bare RuO2(110), surface O atom (bonded to 2 Ru; level with the surface's top heavy atom; one of 6 alike) / RPBE ΔSCF on r²SCAN+rVV10 geometries / O 1s core-level binding energy (CLBE, Fermi-level reference, aligned to one measured peak): 528.64 eV / O 1s BE shift from the substrate signal: -0.90 eV
gas-phase dissociation AlH2(OEt)⁺ → AlH2⁺ + OEt / ωB97M-V//ωB97X-D3(BJ) (remark: not checked against measurements; a structure keeps a stray imaginary mode) / ΔE$_{diss}$(0 K): 2.34 eV
Ta-doped Rh Σ5 (310)[001] symmetric tilt grain boundary (fcc), replacing Rh at the most compressed boundary site, coverage of one solute atom per 0.91 nm² / r2SCAN meta-GGA (remark: this method missed its lab check) / segregation energy ΔE$_{seg}$ from a bulk Rh substitutional site (negative if bound): -0.23 eV
unsupported (011) nanosheet comprising 8 cationic layers of orthorhombic Pca21-Hf$_{0.5}$Zr$_{0.5}$O$_{2}$, polar axis c, Hf and Zr in alternate planes, with 1 × (O replaced by NH) on each face per 37 Å² cell, faces named by its polarization as cut / r²SCAN+rVV10 (remark: not checked against measurements; the film left that phase as it relaxed, and what it became depends on the search) / interlayer spacing between cation layers 1 and 2 (numbered from the positively polarized surface): 1.169 Å / interlayer spacing between cation layers 2 and 3 (numbered from the positively polarized surface): 2.481 Å / interlayer spacing between cation layers 3 and 4 (numbered from the positively polarized surface): 1.282 Å / interlayer spacing between cation layers 4 and 5 (numbered from the positively polarized surface): 2.398 Å / interlayer spacing between cation layers 5 and 6 (numbered from the positively polarized surface): 1.283 Å / interlayer spacing between cation layers 6 and 7 (numbered from the positively polarized surface): 2.477 Å
nitrogen–lead neutral-atom pair in isolation, energies in the center-of-mass system, collision at zero impact parameter, lowest state found / scalar-relativistic LDA (remark: not checked against measurements; lacks spin-orbit coupling, which matters here) / closest-approach distance at 1 eV: 1.508 Å / closest-approach distance at 3 eV: 1.454 Å / closest-approach distance at 10 eV: 1.333 Å / closest-approach distance at 30 eV: 1.159 Å / closest-approach distance at 100 eV: 0.920 Å
otherwise H-saturated Si(110) surface, band of the bend of SiH bonded to three Si (2 modes per cell) at the reacting site before the step SiH2Cl* → SiH* + HCl(g) (at two bonded surface atoms (Ge-SiH2Cl and Ge-H)), in-plane cell area of 1.3 nm² / rev-vdW-DF2 (remark: not checked against measurements) / surface-normal component of the infrared intensity per cell: 1.4 km/mol
clean InAs(110), reaction Be (adatom) + In (top layer) → Be (top layer) + In (adatom) (an adatom's exchange into the top layer), 1.57 nm² cell / transition-state theory on RPBE//r²SCAN+rVV10 (remark: not checked against measurements) / log10[k(400 °C)/s⁻¹]: 11.4 / log10[k(550 °C)/s⁻¹]: 11.7 / log10[k(700 °C)/s⁻¹]: 11.8
HfBr adsorbed on Si-terminated HfSi(210) (axes b < c < a) / rev-vdW-DF2 (remark: this method missed its lab check) / E$_{form}$ (ref. Hf(s), HBr(g), H$_{2}$(g)): -1.33 eV
non-crystalline In-Zn oxide of metal composition In:Zn = 5:1, O atom (bonded to 3 In; 3.41 Å from the defect) at an O vacancy holding one H (charge +1; as H on metal; the missing O was bonded to 3 In; nearest metals In at 2.1 Å, In at 2.3 Å, In at 2.5 Å, In at 3.1 Å and In at 3.2 Å) / HSE06 on r²SCAN geometries (remark: such values missed their lab check; a learned potential made the glass) / ¹⁷O C_Q: 3.70 MHz
a vacancy of O at the 180° domain wall on (100) in polar orthorhombic (Pca21) Hf0.5Zr0.5O2, with the tetragonal pattern reversed and the polar layers in register, cations ordered in planes that alternate along c, charge +1, defect at (0.25, 0.75, 0.25) of the non-polar parent's cell, 3-fold O site, one defect per 51 Å² of wall / r²SCAN+rVV10 (remark: not checked against measurements; uncorrected for its images' field, which can attract the wall) / absolute energy difference between the two domains: 0.004 eV
low quartz (SiO$_{2}$), Al$_{Si}$-Cu$_{i}$ complex, charge -1, spin 1/2, about C2 symmetry, nucleus: O with 2 Si at 1.62 Å, 4.59 Å from the atom with the most spin, mean of 2 alike / HSE06 hybrid DFT (remark: this charge is never the stable one) / p contribution to the site's PAW-sphere spin magnetisation: 0.005 electrons
a regular C-C bond near the interface of SiO2 on the polar faces of 4H-SiC (model 4), 1.1 Å into the 4H-SiC from interface 1, the Si face, (0001), of 4H-SiC against SiO2, at a site bonded to 1 C + 3 Si / r2SCAN meta-GGA (remark: one site in one model; shallow levels aren't counted) / energetically favoured defect charge q throughout the energy gap of 4H-SiC: 0.00 e
bare molybdenum(110) versus amorphous SiO$_{2}$, OH coverage 4.1 nm⁻², initial uptake of (diisopropylamino)silane with no inhibitor, p$_{precursor}$ = 10 Pa / transition-state theory on optB88-vdW//r²SCAN+rVV10 (no better than guessing on published processes) (remark: r2SCAN+rVV10 missed its lab check on sticking probabilities; first steps on ideal surfaces, not a film's selectivity; one patch of a glass that a learned potential made; the reference surface relaxed to a lower form; the slab has a lower form; this approach missed its lab check on selectivity; uptake on Mo(110) may be too high) / log10 of the relative uptake rate on Mo(110) versus SiO$_{2}$ at 150 °C: 0.0 / log10 of the relative uptake rate on Mo(110) versus SiO$_{2}$ at 250 °C: 0.0 / log10 of the relative uptake rate on Mo(110) versus SiO$_{2}$ at 350 °C: 0.1
a-SiN:H ([H] = 20 at.%, cell composition Si$_{44}$N$_{62}$H$_{26}$), one N2 molecule, guest in the most stable position of one cell, its centre 2.1 Å from the nearest atom of the empty glass, nearest guest–host pair N–H at 1.99 Å / PBE0-D3(BJ) on r²SCAN+rVV10 geometries (remark: not checked against measurements; the glass is a bond-switching model; for the intact gas, which may also react with the glass) / energy of solution from the gas phase (negative if energetically favourable): 0.28 eV
melt-quenched amorphous InGaZnO$_{4}$ (quench rate 270 K/ps), O atom (bonded to 2 In and 1 Zn; 1.73 Å from the defect) at interstitial H (charge -1; as a hydroxyl; nearest metals Zn at 2.6 Å, In at 2.6 Å, In at 2.7 Å, Ga at 3.0 Å and In at 3.4 Å) / r2SCAN meta-GGA (remark: not checked against measurements; a learned potential made the glass; metals trap two of the electrons, and in HSE06 such forms are almost never as stable as charge +1; without the cell's charged background, about 0.2 eV higher per unit of positive charge; with the core hole its sign may differ) / O 1s binding energy shift in the initial-state approximation, relative to the O mean in the pristine film: -0.57 eV / initial-state chemical shift of the O 1s XPS binding energy from the same atom's defect-free value: 0.31 eV
bare Ru(0001), Cl atom (in C3H7Cl2Si; bonded to Si, and to Ru of the surface; one of 2 alike) of reacted Si(nPr)Cl3 (split into C3H7Cl2Si (on Ru) and Cl (on Ru)), coverage 0.99 per nm² / RPBE ΔSCF on r²SCAN+rVV10 geometries (remark: not checked against measurements; other products may be lower) / core-level Cl 2p3/2 binding-energy shift (relative to Cl bonded to Si in gaseous Si(nPr)Cl3, after adding the adsorbate-free surface's work function): -2.04 eV